{"formula": "NiAs-type SnCu", "sg": "P63/mmc", "case": "neutral Sn-on-Cu antisite, 32-atom cell", "xc": "PBEsol", "electronic DOS in a window of about ±0.4 eV centered on the Fermi energy [states/eV per atom]": 0.367}
{"formula": "η-AuSn4", "sg": "#68", "xc": "revPBE", "electronic DOS in a window of about ±0.4 eV centered on the Fermi energy [states/eV per atom]": 0.403}
{"formula": "ordered Hf0.5Zr0.5N", "sg": "#187", "xc": "PBEsol", "electronic DOS in a window of about ±0.4 eV centered on the Fermi energy [states/eV per atom]": 0.268}
{"formula": "CoNi3Si8", "sg": "#47", "case": "Sb at the Si position (Sb_Si) (next to 4 Ni), 1 in 16", "xc": "PBEsol", "electronic DOS in a window of about ±0.4 eV centered on the Fermi energy [states/eV per atom]": 0.257}
{"formula": "Fe3PdPt3Ni5", "sg": "Pmmm", "xc": "PW91", "electronic DOS in a window of about ±0.4 eV centered on the Fermi energy [states/eV per atom]": 0.932, "spin polarization near the Fermi level [%]": -50.21, "max. atomic spin moment ms [μB]": 3.046}
{"formula": "ferrite (Fe)", "case": "neutral interstitial C (C_i), 32-atom cell", "xc": "PBE", "electronic DOS in a window of about ±0.4 eV centered on the Fermi energy [states/eV per atom]": 0.877, "spin polarization near the Fermi level [%]": 21.88, "total magnetic moment per cell [μB]": 70.27, "max. atomic spin moment ms [μB]": 2.328}
{"formula": "CoNi2Si6", "sg": "#71", "xc": "PBE", "electronic DOS in a window of about ±0.4 eV centered on the Fermi energy [states/eV per atom]": 0.193}
{"formula": "SnSiGe2", "sg": "R3m", "xc": "r2SCAN", "electronic DOS in a window of about ±0.4 eV centered on the Fermi energy [states/eV per atom]": 0.056}
{"formula": "Ti2NbCN2", "sg": "#71", "xc": "PBEsol", "electronic DOS in a window of about ±0.4 eV centered on the Fermi energy [states/eV per atom]": 0.365}
{"formula": "KIn2Ga2", "sg": "#139", "case": "Al at the Ga position (Al_Ga), 10% Al", "xc": "optB88-vdW", "electronic DOS in a window of about ±0.4 eV centered on the Fermi energy [states/eV per atom]": 0.313}
{"formula": "Nb2CO", "sg": "#166", "case": "neutral interstitial N (N_i), 28-atom cell", "xc": "r2SCAN", "electronic DOS in a window of about ±0.4 eV centered on the Fermi energy [states/eV per atom]": 0.294}
{"formula": "Nb3TiN4", "sg": "#187", "case": "C at the N position (C_N) (next to 6 Nb), 25% C", "xc": "PBE", "electronic DOS in a window of about ±0.4 eV centered on the Fermi energy [states/eV per atom]": 0.526}
{"formula": "NbSSe", "sg": "P-6m2", "case": "Mo substituting for Nb (next to 6 S), 1 in 8", "xc": "LDA", "electronic DOS in a window of about ±0.4 eV centered on the Fermi energy [states/eV per atom]": 0.637}
{"formula": "Ta6C2N", "sg": "#149", "xc": "PBE", "electronic DOS in a window of about ±0.4 eV centered on the Fermi energy [states/eV per atom]": 0.339, "G_Hill [GPa]": 142.4, "Young's modulus (Voigt–Reuss–Hill average) [GPa]": 364.2, "Γ-point frequency of the computational cell's topmost phonon branch [cm^-1]": 676.1, "enthalpy of mixing ΔH_mix from the P-31m end members Ta2N and Ta2C [meV/atom]": -14.28}
{"formula": "ordered Pt2Ge0.5Si0.5", "sg": "#65", "case": "neutral Ge monovacancy (V_Ge), 24-atom cell", "xc": "PBE", "electronic DOS in a window of about ±0.4 eV centered on the Fermi energy [states/eV per atom]": 0.346}
{"formula": "IrPtSi2", "sg": "P21/m", "case": "Ga substituting for Si (6-fold site), 25% Ga", "xc": "r2SCAN", "electronic DOS in a window of about ±0.4 eV centered on the Fermi energy [states/eV per atom]": 0.220}
{"formula": "NbWS4", "sg": "#187", "case": "vanadium at the Nb position, 1 in 4", "xc": "optB88-vdW", "electronic DOS in a window of about ±0.4 eV centered on the Fermi energy [states/eV per atom]": 0.361, "spin polarization near the Fermi level [%]": -5.05, "total magnetic moment per cell [μB]": 1.188, "max. atomic spin moment ms [μB]": 0.535}
{"formula": "WGe2", "sg": "I4/mmm", "xc": "PBEsol", "electronic DOS in a window of about ±0.4 eV centered on the Fermi energy [states/eV per atom]": 0.272}
{"formula": "ordered Si1.5Ge0.5C", "sg": "#6", "xc": "WC", "electronic DOS in a window of about ±0.4 eV centered on the Fermi energy [states/eV per atom]": 0.110}
{"formula": "ordered Hf0.5Ti0.5Si", "sg": "#26", "xc": "r2SCAN+rVV10", "electronic DOS in a window of about ±0.4 eV centered on the Fermi energy [states/eV per atom]": 0.327}
{"formula": "LaFe4Sb12", "sg": "#204", "case": "neutral antisite Fe on the Sb sublattice (Fe_Sb), 34-atom cell", "xc": "PBEsol", "electronic DOS in a window of about ±0.4 eV centered on the Fermi energy [states/eV per atom]": 0.504, "spin polarization near the Fermi level [%]": 24.77}
{"formula": "Ir2CoAl", "sg": "#164", "case": "Ni at the Co position (Ni_Co), 1 in 8", "xc": "LDA", "electronic DOS in a window of about ±0.4 eV centered on the Fermi energy [states/eV per atom]": 0.908, "spin polarization near the Fermi level [%]": 1.01, "total magnetic moment per cell [μB]": 0.762, "max. atomic spin moment ms [μB]": 1.651}
{"formula": "L11 PtCu", "case": "Ag at the Cu position (Ag_Cu), 25% Ag", "xc": "PBEsol", "electronic DOS in a window of about ±0.4 eV centered on the Fermi energy [states/eV per atom]": 0.485}
{"formula": "TiTaSi4", "sg": "#38", "case": "neutral Ti monovacancy (V_Ti), 30-atom cell", "xc": "r2SCAN+SOC", "electronic DOS in a window of about ±0.4 eV centered on the Fermi energy [states/eV per atom]": 0.308}
{"formula": "Mg3Cu5", "sg": "#21", "case": "neutral Mg monovacancy (V_Mg) (next to 8 Cu and 4 Mg), 32-atom cell", "xc": "PBEsol", "electronic DOS in a window of about ±0.4 eV centered on the Fermi energy [states/eV per atom]": 0.316}
{"formula": "ordered PtS0.25Se1.75", "sg": "#6", "xc": "r2SCAN+rVV10", "electronic DOS in a window of about ±0.4 eV centered on the Fermi energy [states/eV per atom]": 0.180}
{"formula": "H-phase Ti2AlC", "case": "neutral Ti monovacancy (V_Ti), 32-atom cell", "xc": "PBEsol", "electronic DOS in a window of about ±0.4 eV centered on the Fermi energy [states/eV per atom]": 0.540}
{"formula": "ZrTa6C7", "sg": "#12", "case": "P at the C position (P_C) (site 4 of 4), 1 in 21", "xc": "PBEsol", "electronic DOS in a window of about ±0.4 eV centered on the Fermi energy [states/eV per atom]": 0.307}
{"formula": "Hf3InN4", "sg": "Pm-3m", "case": "P substituting for N (next to 6 Hf), 1 in 16", "xc": "r2SCAN", "electronic DOS in a window of about ±0.4 eV centered on the Fermi energy [states/eV per atom]": 0.258}
{"formula": "NbWCN", "sg": "#25", "case": "Bi at the W position (Bi_W), 25% Bi", "xc": "r2SCAN", "electronic DOS in a window of about ±0.4 eV centered on the Fermi energy [states/eV per atom]": 0.230}
{"formula": "Ge5Si2C5", "sg": "Pm", "xc": "PBE+D3(BJ)", "electronic DOS in a window of about ±0.4 eV centered on the Fermi energy [states/eV per atom]": 0.062}
{"formula": "Ge5Si2C", "sg": "#156", "xc": "PBEsol", "electronic DOS in a window of about ±0.4 eV centered on the Fermi energy [states/eV per atom]": 0.110}